Calculated properties

| Formula | System | Theory | Remark | Result |
|---|---|---|---|---|
| isolated (0001)-oriented La2O3 film with 6 cation layers, taken from the hexagonal P-3m1 structure | indexed on a 3.9 × 3.9 × 6.1 Å cell, 2×2 cell, bare, doped with 2 N for O and 1 O vacancy per 53 Å² cell, dopants in the middle layers | PBEsol on r2SCAN+rVV10 geometries | not checked against measurements | E_sol (NH3 in, H2O out) 3.626 eV per N; size of the change in the vacuum-level discontinuity caused by doping 0.40 eV |
| freestanding ZrO2 membrane with (111) faces and 6 cation layers, derived from the polar oIII polymorph (Pca2_1) | polar axis c, with 1 × (OH⁻ added on the positive face and H⁺ added on the negative face), doped with 2 N for O and 1 O vacancy per 46 Å² cell, dopants in the outermost cation layer at the polarization's negative face | one-shot HSE06 on r2SCAN+rVV10 orbitals and geometries | not checked against measurements; includes a lasting rearrangement of the host | E_sol (NH3 in, H2O out) 2.197 eV per N |